DFT results

Li4PbSb2 (space group R-3m)
functional: GGA-PBEsol
remark: doubtful
mean electronic dielectric constant ε<sub>∞</sub>: 19.15
directionally averaged long-wavelength refractive index: 4.376

Rb5H4Cl (space group Immm)
functional: BLYP
mean electronic dielectric constant ε<sub>∞</sub>: 2.596
directionally averaged long-wavelength refractive index: 1.611

Rb3TlCl4 (space group I4/mmm), -1.5% biaxial strain in the (100) plane
functional: GGA-PBEsol
mean electronic dielectric constant ε<sub>∞</sub>: 2.931
directionally averaged long-wavelength refractive index: 1.712

NaAuHPS<sub>4</sub> (space group #1)
functional: r²SCAN
mean electronic dielectric constant ε<sub>∞</sub>: 4.082
directionally averaged long-wavelength refractive index: 2.020